First-principles data

## amorphous (Ta₂O₅)₀.₃₆₇(Al₂O₃)₀.₃(HfO₂)₀.₂₁₇(SiO₂)₀.₁₁₇
r2SCAN+rVV10 results
remark: a learned potential made the glass
electronic dielectric constant: 3.52
static dielectric constant: 12.2

## amorphous Si59Al30Zr11 oxide
r2SCAN+rVV10 results
remark: a learned potential made the glass; the cells have voids
electronic dielectric constant: 2.49
static dielectric constant: 5.99

## amorphous B₀.₆₆Zr₀.₁₆Al₀.₁₃Si₀.₀₅O₀.₈₄N₀.₅₁
r2SCAN+rVV10 results
remark: a learned potential made the glass
electronic dielectric constant: 3.31
static dielectric constant: 7.68

## amorphous Ge43Si19Te38
r2SCAN+rVV10 results
remark: a learned potential made the glass
electronic dielectric constant: 16.3
static dielectric constant: 25.2

## amorphous Ge₂₅Se₈S₆₇ (at.%)
r2SCAN+rVV10 results
remark: a learned potential made the glass
electronic dielectric constant: 4.41
static dielectric constant: 5.58

## amorphous La₀.₆Zr₀.₄O₁.₅₈N₀.₀₈
r2SCAN+rVV10 results
remark: a learned potential made the glass
electronic dielectric constant: 4.50
static dielectric constant: 25.5

## amorphous (Al₂O₃)₀.₅(Nb₂O₅)₀.₅
r2SCAN+rVV10 results
remark: a learned potential made the glass
electronic dielectric constant: 3.74
static dielectric constant: 13.7

## amorphous ZnO–SnO₂ (71 mol% ZnO, 29 mol% SnO₂)
r2SCAN+rVV10 results
remark: a learned potential made the glass
electronic dielectric constant: 4.33
static dielectric constant: 15.1

## amorphous (Ta₂O₅)₀.₄₈(Al₂O₃)₀.₁₄₆(ZrO₂)₀.₂₉₃(SiO₂)₀.₀₈₁
r2SCAN+rVV10 results
remark: a learned potential made the glass
electronic dielectric constant: 3.99
static dielectric constant: 15.6

## amorphous Ag₂₀Ge₁₉Si₁₁S₅₀ (at.%)
r2SCAN+rVV10 results
remark: a learned potential made the glass
electronic dielectric constant: 7.91
static dielectric constant: 15.4

## amorphous Ta67Ge33 oxide
r2SCAN+rVV10 results
remark: a learned potential made the glass
electronic dielectric constant: 3.73
static dielectric constant: 14.1

## amorphous Hf₀.₅₂Sc₀.₄₈O₀.₇N₀.₇
r2SCAN+rVV10 results
remark: a learned potential made the glass
electronic dielectric constant: 5.95
static dielectric constant: 25.2

## amorphous (SnO₂)₀.₆₈₃(In₂O₃)₀.₂₄₂(WO₃)₀.₀₇₅
r2SCAN+rVV10 results
remark: a learned potential made the glass
electronic dielectric constant: 4.28
static dielectric constant: 15.3

## amorphous (Al₂O₃)₀.₅₉₁(La₂O₃)₀.₂₂₇(SrO)₀.₁₈₂
r2SCAN+rVV10 results
remark: a learned potential made the glass
electronic dielectric constant: 3.17
static dielectric constant: 12.9

## amorphous Ti65Zr27Si8 oxide
r2SCAN+rVV10 results
remark: a learned potential made the glass
electronic dielectric constant: 5.12
static dielectric constant: 25.9

## amorphous (ZnO)₀.₇₀₈(Ga₂O₃)₀.₁₂₄(SiO₂)₀.₁₆₉
r2SCAN+rVV10 results
remark: a learned potential made the glass
electronic dielectric constant: 3.48
static dielectric constant: 10.8

## amorphous Ge₂₀Sb₂₇Se₅₃ (at.%)
r2SCAN+rVV10 results
remark: a learned potential made the glass
electronic dielectric constant: 11.2
static dielectric constant: 23.6

## amorphous (SiO₂)₀.₇₁₁(Al₂O₃)₀.₁₁₁(TiO₂)₀.₁₇₈
r2SCAN+rVV10 results
remark: a learned potential made the glass
electronic dielectric constant: 2.55
static dielectric constant: 5.65

## Nb0.57Ti0.37Ta0.06O2.31 glass
r2SCAN+rVV10 results
remark: a learned potential made the glass
electronic dielectric constant: 5.07
static dielectric constant: 32.4

## amorphous In75Hf25 oxide
r2SCAN+rVV10 results
remark: a learned potential made the glass
electronic dielectric constant: 4.40
static dielectric constant: 17.8

## amorphous (La₂O₃)₀.₅₈(Nb₂O₅)₀.₄₂
r2SCAN+rVV10 results
remark: a learned potential made the glass
electronic dielectric constant: 4.34
static dielectric constant: 25.1

## amorphous C61H24B15 at 2.814 g/cm³
r2SCAN+rVV10 results
remark: a learned potential made the glass; the glass is under strong stress
electronic dielectric constant: 8.92
static dielectric constant: 10.0

## amorphous Hf₀.₅₂Sr₀.₃₉Y₀.₀₉O₁.₄₁N₀.₁₁
r2SCAN+rVV10 results
remark: a learned potential made the glass
electronic dielectric constant: 3.91
static dielectric constant: 16.3

## amorphous Ge₁₅As₃₄Se₅₁ (at.%)
r2SCAN+rVV10 results
remark: a learned potential made the glass
electronic dielectric constant: 8.25
static dielectric constant: 11.3